We ran r2SCAN on Cu2FeMnTe4 [P-42m] (remark: not the ground state; doubtful) and found that its average volume per atom is 25.2 Å^3/atom.
When CdF6NiRb2 [Fm-3m] is calculated with LDA+U (remark: not the ground state), the average volume per atom is 14.2 Å^3/atom.
When LaO4Sr [C2/m] is calculated with r2SCAN, the average volume per atom is 16.1 Å^3/atom.
We ran CHGNet 0.3.0 (machine-learned potential) on CdCoOS [P4/nmm] and found that its average volume per atom is 17.3 Å^3/atom.
When ordered BaSn0.75Ge0.25O3 [P1] is calculated with SevenNet-0+D3(BJ) (machine-learned potential), the average volume per atom is 18.5 Å^3/atom.
When GaNTi3 [R-3m] is calculated with r2SCAN, the average volume per atom is 13.8 Å^3/atom.
When AlTaTiW [P4mm] is calculated with r2SCAN, the average volume per atom is 16.4 Å^3/atom.
We ran r2SCAN on LaY5As6 [C2/m] and found that its average volume per atom is 25.6 Å^3/atom.
When INZn2 [Pnma] is calculated with HSE06, the average volume per atom is 20.1 Å^3/atom.
We ran PBEsol on GaPd2Pt3 [C2/m] and found that its average volume per atom is 14.7 Å^3/atom.
When ordered YAs0.5P0.25Sb0.25 [Cmmm] is calculated with PBEsol, the average volume per atom is 24.4 Å^3/atom.
We ran r2SCAN on Cu2ZnGeS2Te2 [Fmm2] and found that its average volume per atom is 22.6 Å^3/atom.
We ran PBEsol on CGePbSi7 [Pm] and found that its average volume per atom is 19.9 Å^3/atom.
We ran PBEsol on ordered CsRbAgP0.5As0.5 [Pm] and found that its average volume per atom is 32.7 Å^3/atom.
When Pd2Cd5In [P3m1] is calculated with r2SCAN, the average volume per atom is 20.2 Å^3/atom.
When F8Zn2Zr [C2/m] is calculated with HSE06, the average volume per atom is 13.1 Å^3/atom.